DFT results

According to r2SCAN on HSE06 geometries, the Al–H complex (Al_Si–H_i) in α-quartz silica (charge -1, spin 1/2, about C1 symmetry, nucleus: O with 2 Si at 1.60 to 1.63 Å, 2.41 Å from the atom with the most spin) (remark: this charge is never the stable one; in a test radical the isotropic part was over 25% off the all-electron value) has an isotropic ¹⁷O hyperfine coupling a of -15.7 MHz and an axial ¹⁷O hyperfine coupling b (A∥ = a + 2b) of -4.39 MHz.
At the transition-state theory on rev-vdW-DF2 on r2SCAN+rVV10 geometries level, one N2 molecule on free-standing monolayer h-BN with a four-atom hole (one N and its three neighbours) whose 6 rim atoms are replaced by O (remark: not checked against measurements; rough, by a factor of ten or more; no tunnelling) shows a log10 of the rate of crossing the barrier through the sheet in s⁻¹ (per opening, from the gas at 1 bar, 25 °C) of -10.8 and a log10 of the rate of crossing the barrier through the sheet in s⁻¹ (per opening, from the gas at 1 bar, 400 °C) of -2.0.
According to r2SCAN+rVV10, pseudomorphic Ni on fcc Co(111) (3 monolayers) has a work function of 4.89 eV, a shortest distance from the first layer to substrate Co of 2.47 Å, a Bader charge per atom of the first layer of -0.07 e, a magnitude of the top layer's Hirshfeld spin moment per atom of 0.80 μB and a top layer's d-band centre relative to the Fermi level of -1.83 eV.
At the LAK on r2SCAN geometries level, an In atom (bonded to 6 O; 2.92 Å from the defect) at interstitial H (charge +1; as a hydroxyl; nearest metals Ga at 2.5 Å, Zn at 2.5 Å, Zn at 2.7 Å, Ga at 2.7 Å and Ga at 2.8 Å) in amorphous InGaZnO4 (remark: such values missed their lab check, which had only other elements; a learned potential made the glass; includes a lasting rearrangement of the glass) shows a quadrupole coupling C_Q of ¹¹⁵In of 208 MHz.
According to HSE06 ΔSCF on r2SCAN+rVV10 geometries, an N atom (in C12H31N4W; bonded to 2 C and W; accepting an H bond from O) of reacted W(NtBu)2(NMe2)2 (turned into C12H31N4W (with H from the slab, on O)) on a-Al2O3 with OH coverage of 7.2 nm⁻² (θ = 0.45 nm⁻²) (remark: its lab check passed, but had no case like this; one small patch, and a learned potential made the glass; the surface is metastable, as it has a lower form; other products may be lower) has a core-level N 1s binding energy (from the vacuum level of the adsorbate-free surface, calibrated to one measured line) of 403.52 eV.
At the CCSD(T)//ωB97X-D3(BJ) level, gaseous NbOF (name: fluorooxoniobium) (remark: not checked against measurements) shows a vertical ionization energy of 8.01 eV, an adiabatic ionization energy of 7.98 eV and a vertical electron affinity of 1.32 eV.
According to B2GP-PLYP-D3(BJ)//ωB97X-D3(BJ), O atom loss from gaseous CoO(OH)2 to form Co(OH)2 (remark: not checked against measurements) has a bond dissociation energy at 0 K of 1.61 eV.
At the r2SCAN+SOC level, orthorhombic nickel digermanide (NiGe2) [Cmce, orthorhombic] (crystal structure from r²SCAN, lattice constants ordered c < b < a) shows a ballistic conductance per area (across the (001) plane) of 0.633 ×10¹⁵ S/m², a ballistic conductance per area (across the (100) plane) of 0.393 ×10¹⁵ S/m², a ballistic conductance per area (across the (010) plane) of 0.637 ×10¹⁵ S/m², a ballistic conductance per area (across the (110) plane) of 0.616 ×10¹⁵ S/m², a ballistic conductance per area (across the (101) plane) of 0.620 ×10¹⁵ S/m² and a ballistic conductance per area (across the (011) plane) of 0.670 ×10¹⁵ S/m².
At the r²SCAN level, an In atom (bonded to 6 O; 3.30 Å from the defect) at an O vacancy holding two H (charge 0; as two H on metals; the missing O was bonded to 1 In and 2 Zn; nearest metals Zn at 2.2 Å, In at 2.2 Å, Zn at 2.4 Å, In at 2.9 Å and Zn at 3.2 Å) in amorphous In-Ga-Zn oxide (In:Ga:Zn = 2:1:3) (remark: such values missed their lab check, which had only other elements; a learned potential made the glass) shows a quadrupole coupling C_Q of ¹¹⁵In of -148 MHz and a field-gradient asymmetry η of 0.55.
According to RPBE, a Si dangling bond bonded to two O atoms and one Si atom near the interface between SiO2 and Si(110) (1.4 Å into the amorphous SiO2 from interface 1, total charge 0, reaction: Si-H + H′2 → Si-H′ + HH′) (remark: one path at one site in one model; the same calculation in HSE06 missed its lab check) has an energy of the initial state relative to the neutral passivated site alone and H2 in the gas of 0.88 eV, an energy of the transition state relative to the neutral passivated site alone and H2 in the gas of 2.68 eV and an energy of the final state relative to the neutral passivated site alone and H2 in the gas of 0.28 eV.
According to r²SCAN, Co at the Cu/SiO2 coincidence phase boundary, (111) plane of Cu against the O-terminated (0001) plane of α-quartz SiO2 (one solute per 0.66 nm² of interface, lattice-matched at 4:1 surface cells with a 0° twist, mismatch strain of 2.8% and 2.8% taken up by SiO2) (remark: not checked against measurements; an idealized interface, with no sites tried inside the SiO2) has a segregation energy from a substitutional site in bulk Cu (negative if bound) (most stable site) of -0.35 eV.
According to ωB97X-D3(BJ), gaseous Mg(O2CH)2 (name: bis(formato)magnesium) has a zero-point energy of 1.321 eV.